DFT results

## GaMoRu2 (P4/mmm, No. 123)
r2SCAN meta-GGA results
average Ru Bader charge: -0.61 e
average Mo Bader charge: 0.73 e
average Ga Bader charge: 0.50 e

## Pt2NiRb2S4 (Fmmm, No. 69)
r²SCAN+rVV10 results
average Bader volume per Rb atom: 27.2 Å³
average Bader volume per Ni atom: 12.8 Å³
average Bader volume per Pt atom: 21.7 Å³
average Bader volume per S atom: 25.7 Å³

## TaSc4N5 (Immm, No. 71)
r2SCAN meta-GGA results
bare intraband plasma frequency ħω_p: 4.55 eV
minimum unscreened plasma energy over polarizations: 2.21 eV
lowest plasmon energy: 2.04 eV
transparency window width above the plasmon energy: 0.00 eV
localised surface plasmon Q factor (−ε1/ε2) for 633 nm light: 1.1
αs (opaque sample): 46 %

## SnV2P3O12 (C2, No. 5)
HSE06 hybrid DFT results
maximum absolute site-projected moment within V spheres: 1.50 Bohr magnetons

## cubic yttrium oxyfluoride (F-43m, No. 216)
r2SCAN meta-GGA results
4d-projected electron count per Y site in the occupied bands: 1.1
DOS-weighted average of E − E_VBM over occupied Y 4d states: -2.17 eV
2p-projected electron count per O site in the occupied bands: 5.0
DOS-weighted average of E − E_VBM over occupied O 2p states: -0.39 eV
2p-projected electron count per F site in the occupied bands: 5.5
DOS-weighted average of E − E_VBM over occupied F 2p states: -4.27 eV

## silver tetrachlorogallate (P-42c, No. 112)
r²SCAN+rVV10 results
conduction-band effective mass parallel to the ab plane: 0.48 m₀
me*[001]: 0.46 m₀

## C5NCl5 (Pc, No. 7)
HSE06 hybrid DFT results
computed minimum direct band gap: 4.34 eV
computed SOC-corrected band gap: 4.34 eV

## PdIrHf2 (Fm-3m, No. 225)
r2SCAN meta-GGA results
ε1 at 633 nm: -8.6
imaginary part of the dielectric function at 633 nm: 8.6